C<sub>8</sub>H<sub>21</sub>NO<sub>4</sub>Se (P-1, no. 2), lattice parameters set to C<sub>8</sub>H<sub>21</sub>NO<sub>4</sub>S values
functional: rVV10
calculated band-gap energy: 3.84 eV

NbPtAg<sub>3</sub>Pd (P1, no. 1)
functional: HSE06 hybrid DFT
calculated band-gap energy: 0.00 eV